Within ωB97X-D3(BJ), the vapor-phase conversion of ScHBr$_{2}$ and SiH$_{4}$ into ScH$_{2}$Br and SiH$_{3}$Br by exchange of ligands is found to have a R_Sc–Br (reacting bond in reactant 1) of 2.43 angstrom, a first-reactant Mayer bond order for the Sc–Br bond that undergoes reaction of 1.06, a Hirshfeld partial charge on the Sc atom of the first reactant of 0.65 e, a bond distance d(Si–H) (reactant 2, reacting bond) of 1.48 angstrom, a Mayer bond order in reactant 2 of the Si–H bond involved in the reaction of 0.96 and a q$_{Hirshfeld}$(Si) in reactant 2 of 0.29 e. Within ωB97X-D3(BJ), the pre-reaction complex of the gas-phase ligand exchange ScH$_{2}$Br + BH$_{3}$ → ScH$_{3}$ + BH$_{2}$Br (total electron spin 0) is found to have a r(Sc–Br) of the scissile bond of 2.43 angstrom, a Mayer bond order (MBO) of the Sc–Br bond cleaved during the reaction of 1.07, a r(B–H) of the scissile bond of 1.26 angstrom, a Mayer bond order (MBO) of the B–H bond cleaved during the reaction of 0.68, a Sc–H separation for the bond created by the reaction of 2.06 angstrom and a Mayer bond order of the new Sc–H bond made by the reaction of 0.29.